DFT results

DD-r²SCANH predicts that ordered GeSe0.75Te0.25 [Pm] (+0.8% uniaxial strain along [010]) has a calculated Eg^dir of 1.168 eV. r²SCAN+D3(BJ) predicts that Ag2NaPCl6 [R3] has a calculated Eg^dir of 2.619 eV. r²SCAN+D4 predicts that C12H12S4 [C2/m] (at 4.5 GPa) has a calculated Eg^dir of 1.919 eV. HSE06+D3 predicts that phosphorus(III) oxide (P2O3) [R3m] has a calculated Eg^dir of 5.658 eV. HSE06 predicts that Ta2BaS6 [C2/m] (+1% biaxial strain in the (100) plane) has a calculated Eg^dir of 2.161 eV, a reciprocal of the direction-averaged inverse hole effective mass of 0.606 m_0, a total energy per atom referenced to zero strain of 1.212 meV per atom and an average in-plane stress (σxx + σyy)/2 (tensile > 0) of 0.777 GPa. HSE06 predicts that alpha-germanium(II) telluride [R3m] (+4.5% shear strain between [1-100] and [11-20]) has a calculated Eg^dir of 0.962 eV, a total energy per atom referenced to zero strain of 6.728 meV per atom and a shear stress τ of 1.737 GPa. HSE06+D3(BJ) predicts that C7H6ClNO4S [P-1] (-1.5% uniaxial strain along [001], other dimensions held) has a calculated Eg^dir of 3.659 eV. r2SCAN predicts that Ca3Sc3Sn2TaO14 [P321] has a calculated Eg^dir of 3.551 eV. CAM-B3LYP gives C16H11ClO [P1] (-1% biaxial strain in the (001) plane) a calculated Eg^dir of 5.765 eV. HSE06 predicts that Sn2Zn2SeTe3 [P3m1] has a calculated Eg^dir of 1.342 eV. PBEsol0 gives In2CuAsSe2 [I-4m2] a calculated Eg^dir of 1.087 eV. HSE12 gives C10H2I2O2S2 [P21/c] (at 6 GPa) a calculated Eg^dir of 0.918 eV and a reciprocal of the direction-averaged inverse hole effective mass of 1.050 m_0.